Computed values

* VAu(100) surface (P21/m), 8.2 Å thick layer: HISS work function Φ 4.45 eV
* La3AuAl3Si2(10-10) surface (P-62m), 18.7 Å thick layer: mBEEF work function Φ 2.48 eV
* AuCu(110) surface (I41/amd), 12.0 Å thick layer: vdW-DF3-opt2 work function Φ 5.03 eV
* SnMoSe4 (Cm), sheet, 4L: LDA work function Φ 5.62 eV
* MoAl (P4/nmm), (100) surface, 4.8 Å film: SOGGA work function Φ 4.14 eV
* YScAu2Ga2(11-20) surface (P-3m1), 6.6 Å thick layer: HSE work function Φ 4.35 eV
* YCoSi(100) surface (P4/nmm), 9.8 Å thick layer: HSE work function Φ 3.27 eV
* Ta3Mo (Fm-3m), (110) surface, 4.6 Å film: vdW-DF3-opt2 work function Φ 4.75 eV